Calculated properties

amorphous phase of InGaZnO$_{4}$ (270 K/ps quench), O atom (neighbours Zn at 1.95 Å (which has 3 O), Zn at 2.07 Å (4 O), In at 2.16 Å (5 O), In at 2.20 Å (5 O); 2.7 Å from the defect) at an O vacancy holding two H (charge 0; as two H on metals; the missing O was bonded to 1 In, 1 Ga and 2 Zn; nearest metals Ga at 1.8 Å, Zn at 2.0 Å, In at 2.2 Å, Zn at 2.3 Å and In at 3.6 Å) / LAK on r2SCAN geometries (remark: such values missed their lab check; a learned potential made the glass) / ¹⁷O quadrupole coupling C_Q (eQV_zz/h): 1.45 MHz / asymmetry parameter of the nuclear quadrupole interaction: 0.82